DFT results

[DFT-PBE] monoclinic Na2LiCo3O6 (100) (C2/m, No. 12), film thickness 6.3 Å: electron affinity χ = 2.7 eV
[DFT-PBEsol] In2Ga2As3Sb (Cm), (010) surface, 6.3 Å film: electron affinity χ = 4.7 eV
[HSE06@PBE] rutile HfO2 (001), film thickness 4.9 Å: electron affinity χ = 1.9 eV [expt.: HfO2 (phase not stated): electron affinity = 2.5 eV]
[WC] PbSnSSe (R3m), (11-20) surface, 12.6 Å film: electron affinity χ = 3.4 eV
[DFT-PBE] tetragonal SnSi2Ge3 (100) (I-4m2, No. 119), slab thickness 8.1 Å, H-passivated: electron affinity χ = 3.4 eV
[TPSS] rhombohedral In3GaAlAs5 (11-20) (R3m, No. 160), film thickness 6.3 Å: electron affinity χ = 4.6 eV
[rev-vdW-DF2] orthorhombic LiSiNO (100) (Pca2_1, No. 29), film thickness 7.8 Å: electron affinity χ = 2.7 eV
[DFT (LDA)] GaAl2N3, (010)-oriented film, around 14 Å thick, {110} surface in the parent cubic setting, substitutional Sc on the outermost Al sites: electron affinity χ = 2.2 eV
[PBE0@PBE] orthorhombic GaAl3N4 (100) (Pmn2_1, No. 31), film thickness 6.3 Å: electron affinity χ = 2.6 eV
[DFT-r2SCAN] trigonal GaAlNAs (11-20) (P3m1, No. 156), film thickness 10.6 Å: electron affinity χ = 4.0 eV
[PBE+rVV10L] 6H-ZnS (10-10), film thickness 10.9 Å: electron affinity χ = 4.1 eV [expt.: ZnS (phase not stated): electron affinity = 3.8 eV]
[PBE+D4] SiP, sheet: electron affinity χ = 3.9 eV